| crystal | symmetry | theory | result |
|---|---|---|---|
| NaBrF6 | C2/m | r2SCAN+rVV10 | layer thickness between outermost atomic planes 2.59 angstrom; stacking period per layer in the parent crystal 4.07 angstrom; closest atomic contact between neighboring layers 2.82 angstrom |
| GeP$_2$Se$_6$ | R3 | r2SCAN+rVV10 | layer thickness between outermost atomic planes 3.35 angstrom; single-layer strain on separation from the parent crystal 0.2 %; stacking period per layer in the parent crystal 6.61 angstrom; closest atomic contact between neighboring layers 3.80 angstrom |